First-principles data

compound  symmetry  system  functional  remark  formation energy [eV]
ordered GaSe<sub>0.75</sub>S<sub>0.25</sub>  P3m1  neutral Li interstitial, 32 atoms per supercell, pure elements as reference  MACE-MPA-0+D3(BJ) (machine-learned potential)  -  -1.45
Sc<sub>2</sub>GaAlO<sub>6</sub>  R3  neutral Al-site vacancy, 40 atoms per supercell, pure elements as reference  PBE  -  11.34
W4SSe7  P3m1  neutral Se vacancy (site 3 of 7), 36-atom cell, from the pure elements  MACE-MPA-0+D3(BJ) (machine-learned potential)  -  3.00
TaWSSe<sub>3</sub>  P3m1  neutral S-site vacancy, 24 atoms per supercell, pure elements as reference  PBE+D3(BJ)  -  3.56
W<sub>2</sub>SSe<sub>2</sub>Te  P3m1  neutral Te-site vacancy, 24 atoms per supercell, pure elements as reference  r2SCAN  doubtful: it includes the strain energy of another functional's geometry  1.62
Ti<sub>2</sub>SO  Imm2  neutral O-site vacancy, 32 atoms per supercell, pure elements as reference  MACE-MPA-0+D3(BJ) (machine-learned potential)  -  5.07
TaNbN2  Pmma  neutral N interstitial, 32-atom cell, from the pure elements  PBE  -  4.19
tantalum molybdenum rhenium sulfide TaMo₂ReS₈  Pmm2, No. 25  neutral molybdenum self-interstitial, 24-atom cell, from the pure elements  vdW-DF2  doubtful: it includes the strain energy of another functional's geometry  3.49